First-principles data

At the HSE06 level, the (010) surface of GeNiZr (space group No. 62) (film thickness 7.7 Å) shows a work function of 4.28 eV.
At the rev-vdW-DF2 level, a 2D form of MgO<sub>6</sub>Si<sub>2</sub>Sn (space group No. 146) (layer number N = 1) shows an electron effective mass of 1.03 electron masses.
At the PBEsol level, La<sub>2</sub>P<sub>4</sub>Rh<sub>3</sub>Zn (space group No. 115) shows a density of states within about 0.4 eV of the Fermi level of 0.372 states/eV per atom.
At the TM level, the (110) surface of Pd<sub>3</sub>Ta<sub>2</sub> (space group No. 139) (film thickness 7.9 Å) (remark: doubtful: it includes the strain energy of another functional's geometry) shows a surface energy of 2.67 J/m².
At the r2SCAN+rVV10 level, Co<sub>2</sub>Hf<sub>3</sub>Rh (space group No. 123) shows a density of states within about 0.4 eV of the Fermi level of 0.555 states/eV per atom, a spin polarisation near the Fermi level of 44.25 % and a largest spin moment on one atom of 1.506 μB.
According to HSE06, the (100) surface of InN<sub>6</sub>Sc<sub>2</sub>Y<sub>3</sub> (space group No. 12) (film thickness 10.0 Å) has a theoretical band gap of 1.69 eV.
At the rVV10 level, a 2D form of HfS<sub>4</sub>Se<sub>4</sub>Sn<sub>3</sub> (space group No. 8) (layer number N = 1) shows a cleavage energy of 0.35 J/m².
At the HSE06 level, the (001) surface of Ra2PdO3 (space group Immm) (6.7 Å film) shows a surface energy of 0.36 J/m².